We ran r2SCAN + T-matrix and Boltzmann transport on a germanium-on-antimony substitution (Ge_Sb) in zinc-blende gallium antimonide in F-43m (charge -1, no free-carrier scattering, 1e20 defects/cm³) (remark: this method missed its lab check on dopants that give free carriers) and found that its κ_L (300 K, defect mass perturbation only) is 32.6 W/m·K.
We ran HSE06 on a hydrogen–vacancy defect pair (H_i–Vac_Si) in α-quartz silica in P3_221 (charge 0, spin 1/2, about C1 symmetry, nucleus: Si with 4 O at 1.61 to 1.62 Å, 3.11 Å from the atom with the most spin) and found that its ∫(ρ↑ − ρ↓) dV over the atom's Voronoi cell is 0.000 electrons.